First-principles data

formula; space group; case; theory; remark; result; expt.
(010)-oriented Bi2ScS4Cl surface; C2/m, No. 12; film thickness 9.8 Å; r2SCAN+D3(BJ)-ATM; -; computed band gap 1.22 eV; -
monoclinic La2SiO5; -; Y replacing La (Y_La) (8-fold site), 1 in every 8 substituted; DFT-HSE06; -; "computed widest gap near the Fermi level 6.205 eV; computed gap between filled and empty levels 6.205 eV"; La2SiO5 (P21/c): optical gap = 4.94 eV (undoped, indirect-allowed Tauc plot, diffuse reflectance)
Hf-Pd-Cu compound Hf2PdCu2; P4/mbm, No. 127; -; vdW-DF3-opt2; -; density of states within about 0.2 eV of the Fermi level 0.776 states/eV per atom; -
GeS2; P42/nmc, No. 137; -; rev-vdW-DF2; -; "computed widest gap near the Fermi level 0.948 eV; computed gap between filled and empty levels 0.948 eV"; GeS2 (phase not stated): band gap = 3.4 eV
Mg2MnI6 (magnesium manganese iodide); P-31m, No. 162; -; r2SCAN+rVV10; -; volume 34.0 Å³ per atom; -
CsCu4S3 (cesium copper sulfide); P4/mmm, No. 123; neutral Cs vacancy (V_Cs), 32-atom cell, μ_i = μ_i(pure element); DFT-PBEsol; -; formation energy 2.35 eV; -
ordered Sc0.2In0.8N; Cm, No. 8; -; r2SCAN+D3(BJ)-ATM; -; volume 15.3 Å³ per atom; -
HfSn3SSe7; P3m1; Sb substituting for Se (site 4 of 7), 1 in 21; HSE06+D3(BJ); doubtful: a missing or small moment may come from starting with too little spin, or none; "computed widest gap near the Fermi level 0.308 eV; computed gap between filled and empty levels 0.000 eV; net spin moment of the cell 0.000 μB; largest spin moment on one atom 0.000 μB"; -